{"formula": "a free-standing (001) film of 6 cation layers cut from monoclinic (P21/c) HfO2", "case": "with 1 HCl taken up on each face per 26 Å² cell", "xc": "r²SCAN+rVV10", "remark": "the same calculation in HSE06 missed its lab check; sensitive to the arrangement of H; the k-mesh can miss a band edge", "bulk-referenced ionization potential (average of the two surfaces) [eV]": 7.90}
{"formula": "a free-standing (001) film of 10 cation layers cut from rutile (P42/mnm) SnO2", "case": "bare", "xc": "one-shot HSE06 on r²SCAN+rVV10 orbitals and geometries", "remark": "this method missed its lab check; the k-mesh can miss a band edge", "bulk-referenced ionization potential (average of the two surfaces) [eV]": 7.49}
{"formula": "unsupported 6-cation-layer Hf0.5Zr0.5O2 (-111) slab cleaved from the monoclinic P21/c phase", "case": "Hf and Zr in alternate planes, bare, doped with 1 Si for Hf per 44 Å² cell, dopants in the middle layers", "xc": "one-shot HSE06 on r²SCAN+rVV10 orbitals and geometries", "remark": "not checked against measurements; the k-mesh can miss a band edge", "ionisation energy on the higher-vacuum-level side [eV]": 7.60, "ionization energy (IE) on the side with the lower vacuum energy [eV]": 7.14, "electron affinity χ on the side with the higher vacuum level [eV]": 2.79, "electron affinity of the surface with the lower vacuum level [eV]": 2.34, "theoretical band gap (counting any surface states) [eV]": 4.80}
{"formula": "a free-standing (111) film of 2 cation layers cut from non-polar orthorhombic (Pbcn) ZrO2", "case": "indexed on a 5.0 × 5.6 × 5.2 Å cell, bare", "xc": "HSE06 on r²SCAN+rVV10 geometries", "remark": "this method missed its lab check; the Pbcn crystal isn't quite a minimum; it may have no barrier to the lower form; only metastable; the k-mesh can miss a band edge", "bulk-referenced ionization potential (average of the two surfaces) [eV]": 7.98}
{"formula": "unsupported 10-cation-layer slab model of the rutile (P42/mnm) TiO2 (101) surface", "case": "bare surfaces", "xc": "one-shot HSE06 on r²SCAN+rVV10 orbitals and geometries", "remark": "not checked against measurements; the k-mesh can miss a band edge", "VBM depth below the mean vacuum level of the two faces [eV]": 7.62}
{"formula": "unsupported 5-cation-layer Hf0.5Zr0.5O2 (-111) slab cleaved from the monoclinic P21/c phase", "case": "Hf/Zr/Hf/Zr plane sequence, 1 O replaced per side per 44 Å² cell, with 2 Cl for every O removed", "xc": "one-shot HSE06 on r²SCAN+rVV10 orbitals and geometries", "remark": "this method missed its lab check; the k-mesh can miss a band edge", "bulk-referenced IP of the surface with the higher vacuum energy [eV]": 8.80, "bulk-referenced ionization potential on the side with the lower vacuum level [eV]": 8.77}
{"formula": "isolated Al2O3(001) slab of 7 cation layers built from the θ phase (C2/m)", "case": "hkl relative to a 11.8 Å × 2.9 Å × 5.6 Å cell, unpassivated", "xc": "HSE06 on r²SCAN+rVV10 geometries", "remark": "this method missed its lab check; the k-mesh can miss a band edge", "bulk-referenced IP of the surface with the higher vacuum energy [eV]": 11.02, "bulk-referenced ionization potential on the side with the lower vacuum level [eV]": 9.21}
{"formula": "unsupported MgO(100) film (NaCl structure, Fm-3m, 8 cation layers)", "case": "uncapped, biaxial strain: -2%", "xc": "one-shot HSE06 on r²SCAN+rVV10 orbitals and geometries", "remark": "not checked against measurements; the k-mesh can miss a band edge", "VBM depth below the mean vacuum level of the two faces [eV]": 6.26, "electron affinity averaged over both surfaces [eV]": 1.06, "theoretical band gap (counting any surface states) [eV]": 5.19}
{"formula": "a free-standing (0001) film of 10 cation layers cut from wurtzite (P63mc) AlN", "case": "2×2 cell, with 3 × (OH⁻ added on the positive face and H⁺ added on the negative face) per 33 Å² cell", "xc": "r²SCAN+rVV10", "remark": "not checked against measurements; sensitive to the arrangement of H; the k-mesh can miss a band edge", "IP of the P+ surface [eV]": 5.37, "IP (P⁻ surface) [eV]": 2.63, "E_vac − E_CBM at the positive polar face [eV]": 3.52, "electron affinity of the negative polar surface [eV]": 0.78, "theoretical band gap (counting any surface states) [eV]": 1.85}
{"formula": "(-201)-oriented freestanding β-Ga2O3 (C2/m) film 6 cation layers thick", "case": "Miller indices referred to a 12.2 × 3.0 × 5.8 Å cell, under -2% biaxial strain, clean surfaces", "xc": "one-shot HSE06 on r²SCAN+rVV10 orbitals and geometries", "remark": "not checked against measurements; the k-mesh can miss a band edge", "VBM depth below the mean vacuum level of the two faces [eV]": 8.92, "electron affinity averaged over both surfaces [eV]": 4.74, "theoretical band gap (counting any surface states) [eV]": 4.18}
{"formula": "free-standing (100) film of 2 cation layers cut from body-centred tetragonal (P42/mnm) GaN", "case": "hkl relative to a 5.5 Å × 5.5 Å × 3.2 Å cell, unpassivated", "xc": "HSE06 on r²SCAN+rVV10 geometries", "remark": "this method missed its lab check; the k-mesh can miss a band edge", "bulk-referenced ionization potential (average of the two surfaces) [eV]": 6.09}
{"formula": "freestanding (101)-oriented tetragonal ZrO2 (P42/nmc) thin film with a thickness of 6 cation layers", "case": "bare slab with 2 Gd replacing Zr in the second cation layer and 1 oxygen vacancy per 45 Å² in-plane cell, indices in the 3.6 × 3.6 × 5.2 Å basis", "xc": "one-shot HSE06 on r²SCAN+rVV10 orbitals and geometries", "remark": "not checked against measurements; the k-mesh can miss a band edge; 4f levels left out", "IP (surface near the dopants) [eV]": 6.81, "far-side ionization potential (IP) [eV]": 7.88, "χ (dopant-side surface) [eV]": 1.51, "electron affinity of the far surface [eV]": 2.59, "theoretical band gap (counting any surface states) [eV]": 5.30}
{"formula": "a free-standing (-111) film of 6 cation layers cut from monoclinic (P21/c) Hf0.5Zr0.5O2", "case": "Hf and Zr in alternate planes, bare, doped with 2 Gd for Hf and 1 O vacancy per 44 Å² cell, dopants in the second cation layer", "xc": "one-shot HSE06 on r²SCAN+rVV10 orbitals and geometries", "remark": "not checked against measurements; includes a move of the O vacancy to the surface; the k-mesh can miss a band edge; 4f levels left out", "IP (surface near the dopants) [eV]": 7.22, "far-side ionization potential (IP) [eV]": 7.56, "χ (dopant-side surface) [eV]": 1.94, "electron affinity of the far surface [eV]": 2.29, "theoretical band gap (counting any surface states) [eV]": 5.27}